Computed values

With RPBE//r²SCAN+rVV10, we obtain for the etch step *NiCl + *Cl → NiCl2(g) (the Ni is an adatom, and takes Cl from the terrace) on NiAl(110) with 6.5 Cl per nm² on its terrace (0.92 nm² cell) (remark: not checked against measurements) an activation barrier of 0.10 eV.

With r²SCAN, we obtain for Pb on a lattice site in silicon-I (remark: may be far off, from a poor partition) a Bader charge of the Pb atom (defect charge 0) of -0.19 e.

With RPBE on rescaled r²SCAN geometries, we obtain for a freestanding (100) thin film (t = 0.67 nm) of niobium phosphide (NbP) in I4_1md, no. 109 (4 atomic layers, 300 K, current along [001]) (remark: not checked against measurements) a ballistic conductance per width (Fermi level shifted by -0.2 eV) of 1.47 G₀/nm, a ballistic conductance per width (Fermi level shifted by -0.1 eV) of 1.62 G₀/nm, a ballistic conductance per width (Fermi level shifted by +0.1 eV) of 2.94 G₀/nm and a ballistic conductance per width (Fermi level shifted by +0.2 eV) of 2.69 G₀/nm.

Calculations on the layered Ruddlesden-Popper perovskite Sr4Hf3O10 (stress-free, space group P21/c, the ideal Ruddlesden-Popper cell's axes a ≤ b, single domain at 0 K and fixed strain) with GGA-PBEsol (remark: not checked against measurements; the Ruddlesden-Popper cell can't hold tilts that may lower it) yield a permittivity between fields of ±1 MV/cm (along b) of 29.4, a polarization induced by 1 MV/cm (along b) of 2.51 μC/cm² and an energy density stored at 1 MV/cm (along b) of 1.26 J/cm³.

Calculations on the reaction O-H* + MoO2Cl2 → O-MoO2Cl* + HCl at a full inhibitor layer of bis(dimethylamino)dimethylsilane (bound by SiMe2(NMe2)2 + H* → SiC4H12N* + C2H7N; 2.0 per nm²), less one molecule per cell, on β-Si3N4(0001) with 6.0 OH and 6.0 NH per nm² (1.50 nm² cell, gas at 10 Pa) with transition-state theory on r²SCAN+rVV10 (remark: not checked against measurements; the slab has a lower form; with estimated vibrations) yield a log10 of the rate constant of desorption of the gaseous product in s⁻¹ (400 °C) of 11.0 and a log10 of the reaction probability per collision (400 °C) of -4.7.

Calculations on an isolated neutral Rh–Ag atom pair (lowest electronic state found, spin-unrestricted) with scalar-relativistic LDA (remark: unlike r2SCAN's) yield a net number of unpaired spins (1.3 Å apart) of 0.00.

With r²SCAN+rVV10, we obtain for the reaction Ru(CO)3(tmm·H)* + H2 → Ru(CO)2(tmm·H)(H2)* + CO on hydroxylated monoclinic ZrO2(-111), with 4.5 bridging OH per nm², carrying the product of O-H* + Ru(tmm)(CO)3 → O-Ru(CO)3(tmm·H)* (1.33 nm² cell) (remark: not checked against measurements) a reaction energy (from the separated reactants to the adsorbed products) of 0.62 eV, a reaction energy (from the separated reactants to the separated products) of 1.10 eV and a desorption energy of the gaseous product of 0.48 eV.

With r²SCAN ΔSCF on r²SCAN+rVV10 geometries, we obtain for a Hf atom (in C6H16HfN2; bonded to 2 N, and to 2 O of the surface) of the adsorbed product of the step O-H* + O-Hf(NEtMe)3* → (O)2Hf(NEtMe)2* + HNEtMe (earlier: Hf(NEtMe)4 binds at O-H and loses NEtMe as HNEtMe) on amorphous SiO2 with 4.1 OH groups/nm² (coverage 0.69 per nm²) (remark: its lab check passed, but had no case like this; one small patch, and a learned potential made the glass; the surface is metastable, as it has a lower form; its calibration, in a metal, may not carry over; the product may have lower forms; less sure for a transition metal in a compound) a core-level Hf 4f7/2 binding energy (from the vacuum level of the adsorbate-free surface, calibrated to one measured line) of 21.52 eV.

Calculations on the reaction Si(nBu)(OH)3 → C4H11O3Si* + H* (by O-H scission; Si(nBu)(OH)3 = butyltrihydroxysilane) on bare W(110) surface (1.13 nm² cell) with rev-vdW-DF2//r²SCAN+rVV10 (remark: r2SCAN+rVV10 missed its lab check on barriers) yield a transition-state energy (relative to the separated reactants) of -1.23 eV.

With RPBE//r²SCAN+rVV10, we obtain for the reaction Ga* + F* + C2H6(g) → Ga(C2H5)* + HF(g) at a top Ga atom (originally bonded to 3 F and 2 O) on fluorinated β-Ga2O3(010), with 11.6 F per nm² (1.37 nm² cell) (remark: not checked against measurements; the surface is metastable, as it has a lower form) a reaction energy of the ligand's uptake of 0.69 eV.

Calculations on an isolated neutral Cd–Ta atom pair (lowest electronic state found, relative to the separate atoms) with scalar-relativistic CCSD(T) (remark: not checked against measurements) yield an interaction energy (0.45 Å apart) of 5413.6 eV, an interaction energy (0.9 Å apart) of 415.3 eV and an interaction energy (1 Å apart) of 257.4 eV.

With r²SCAN, we obtain for tetragonal P42/nmc Hf0.5Zr0.5O2 with Y substituting 6.25% of the cation sites and charge-compensating vacancies on 1.56% of the O sites (clamped to the polar phase's (001) plane at 0% biaxial strain, in its own lowest orientation, one quasi-random Hf15Zr15Y2O63 cell) (remark: not checked against measurements; the tetragonal cell is distorted, and is tetragonal only on average) a shortest edge of the pseudocubic cell of 5.067 Å, a middle edge of the pseudocubic cell of 5.113 Å and a longest edge of the pseudocubic cell of 5.278 Å.

With ωB97M-V//ωB97X-D3(BJ), we obtain for the electron-induced loss of a singly charged hydrogen cation from gas-phase SiH2(OSiH3) leaving neutral SiH(OSiH3) and 2 free electrons (remark: not checked against measurements) a thermochemical threshold energy at 0 K of 15.74 eV.

With HSE06 (partly with r²SCAN force constants) + T-matrix and Boltzmann transport, we obtain for an Y dopant on a Ge site in argutite (germanium dioxide) (charge -1, no free-carrier scattering, 1e20 defects/cm³) (remark: the same calculation in r2SCAN missed its lab check on dopants that give free carriers; the defect's scattering is probably a little low) a lattice thermal conductivity at 300 K (perpendicular to c) of 32.4 W/(m K) and a lattice thermal conductivity at 300 K (along c) of 53.0 W/(m K).

Calculations on Al(CH3CH(CH3)O)I2 adsorbed on Al-terminated γ-TiAl(110) with rev-vdW-DF2 (remark: this method missed its lab check; some starts fell apart, so it may be short-lived) yield an adsorption energy (negative if bound) of -2.83 eV and a formation energy (against Al(s), CH4(g), H2O(g), HI(g) and H2(g)) of -3.33 eV.

Calculations on a Ga atom (with a share of the trapped electrons; neighbours O at 1.84, 1.91 and 1.91 Å; nearest metal In at 2.64 Å; 1.71 Å from the defect) at an O vacancy holding one H (charge -1; as H on metal; the missing O was bonded to 1 In, 1 Ga and 1 Zn; nearest metals In at 1.6 Å, Ga at 1.7 Å, Zn at 2.5 Å, Zn at 2.7 Å and Ga at 3.7 Å) in InGaZnO4 in the amorphous phase with r²SCAN (remark: not checked against measurements; a learned potential made the glass; metals trap two of the electrons, and in HSE06 such forms are almost never as stable as charge +1; without the cell's charged background, about 0.2 eV higher per unit of positive charge; with the core hole its sign may differ) yield an initial-state Ga 1s binding-energy shift (relative to its element's mean in the defect-free film) of 0.35 eV and an initial-state Ga 1s binding-energy shift (relative to the same atom without the defect) of 0.27 eV.